Computed values

We ran PET-MAD-S 1.6 (machine-learned potential) on a neutral C vacancy (next to 6 Ta) in ZrTa2C3 (space group P-3m1) (24-atom cell, from the pure elements) and found that its defect formation energy is 0.96 eV.

When Mg3Pt2Al (space group Fd-3m, no. 227) is calculated with revTPSS (remark: doubtful: it includes the strain energy of another functional's geometry), the formation energy is -0.74 eV per atom.

When N-site Se (site 5 of 6) in InGa3Al2N6 (space group P3m1, no. 156) (1/18 substitution) is calculated with PBE, the cell length a is 3.270 Å, the c is 16.28 Å, the average distance from the dopant site to its 4 nearest neighbors is 2.481 Å and the relative change in mean atomic volume is 4.135 %.

We ran PBEsol on the (100) surface of Au2SnTe3 (space group Imm2) (9.1 Å film) and found that its average nearest-neighbor distance ⟨dNN⟩ is 2.671 Å, its film thickness measured between the outermost atomic centers is 7.076 Å and its minimum distance between any two atoms is 2.611 Å.

As measured, bulk Al2O3 (θ, C2/m) has a band gap of 7.4 eV. We ran HSE06 on the (100) facet of theta-alumina (5.8 Å thin film) and found that its calculated E_gap is 5.97 eV.

We ran rev-vdW-DF2 on Sb-site Cd in Ge2SbAuTe5 (space group P3m1, no. 156) (1/4 substitution) and found that its cell length a is 4.233 Å, its c is 15.91 Å, its average distance from the dopant site to its 6 nearest neighbors is 3.065 Å and its relative change in mean atomic volume is -0.621 %.

When a sheet of Bi2Te2Se (space group R-3m) (1 layer) is calculated with PBE0@PBE, the EA is 4.05 eV.

We ran LDA on Sn-site Ga in HfSnS2Te2 (space group P3m1, no. 156) (-0.5% biaxial strain in the (0001) plane, 1/4 doping) (remark: doubtful: it includes the strain energy of another functional's geometry) and found that its ΔE_sub is -0.21 eV.

When ordered Hf0.75Zr0.25N (space group Cm, no. 8) is calculated with PBE, the atomic volume is 11.9 A^3/atom.

We ran r²SCAN+D3(BJ) on a 2D sheet of SnZnSe2 (space group R3m, no. 160) (2L) (remark: doubtful) and found that its EA is 5.92 eV.

We ran revPBE+D3(BJ) on NaLiCl2 (space group P4/mmm) (remark: doubtful: the cell and its end members may not have kept one structure) and found that its ΔH_mix relative to NaCl (Fm-3m) and LiCl (Fm-3m) is 47.33 meV per atom.

When O substituting for N (site 4 of 4) in InGa3N4 (space group P3m1) (6.25% O) is calculated with PBE, the cell length a is 3.315 Å, the c is 10.89 Å, the average distance from the dopant site to its 4 nearest neighbors is 2.130 Å and the relative change in mean atomic volume is 1.143 %.

We ran rVV10 on a 2D sheet of yttrium monobromide (space group P-3m1, no. 164) (3L) and found that its D(E) averaged from about 0.2 eV below to about 0.2 eV above EF is 1.374 states/eV per atom.

When the (100) facet of CoNiSi (space group Pnma, no. 62) (4.9 Å thin film) is calculated with PBEsol, the surface energy σ is 2.51 J/m2.

When the (100) facet of PtNiSi2 (space group Pmn21, no. 31) (5.2 Å thin film) is calculated with PET-OMat-S (machine-learned potential), the surface energy σ is 1.47 J/m2.

When CuZnAsBr (space group R3m, no. 160) is calculated with r2SCAN (remark: doubtful: it includes the strain energy of another functional's geometry), the formation energy is -0.28 eV per atom.

We ran revTPSS on PdNiGeSi (space group Pmn21) and found that its calculated E_gap is 0.00 eV.

We ran PBEsol on a neutral N-site vacancy (site 3 of 6) in ordered In0.5Sc0.5N (space group Cm, no. 8) (periodic cell with 36 atoms) and found that its calculated width of the largest electronic gap close to EF is 1.348 eV and its calculated HOMO-LUMO gap is 0.072 eV.

When a neutral Si-site vacancy in sinoite (disilicon dinitride oxide) (periodic cell with 30 atoms) is calculated with HSE06@PBE, the calculated width of the largest electronic gap close to EF is 4.047 eV, the calculated HOMO-LUMO gap is 0.996 eV, the net spin magnetisation per cell is 4 μ_B and the largest atomic spin magnetic moment is 0.363 μ_B.

When Pb substituting for Al (next to 1 As and 3 P) in Al2PAs (space group R3m) (under -1.2% of biaxial strain in the (0001) plane ({111} on the underlying cubic axes), 1 in 14) is calculated with PBEsol (remark: doubtful), the net spin magnetisation per cell is 0.414 μ_B and the largest atomic spin magnetic moment is 0.046 μ_B.

When Se-site As in SnSSe (space group P-3m1, no. 164) (1/8 substitution) is calculated with PBE+D3(BJ) (remark: doubtful), the c is 11.84 Å.

When In2Ga2As3Sb (space group Cm) is calculated with PBEsol, the formation energy is -0.19 eV per atom.

When the (100) surface of Cd2ZnTe3 (space group Imm2) (4.5 Å film) is calculated with HSE06@PBE, the EA is 3.04 eV.

We ran revTPSS on a neutral Sb-site vacancy in ordered AlSb0.5P0.5 (space group P-4m2, no. 115) (periodic cell with 32 atoms) and found that its calculated width of the largest electronic gap close to EF is 0.524 eV and its calculated HOMO-LUMO gap is 0.000 eV.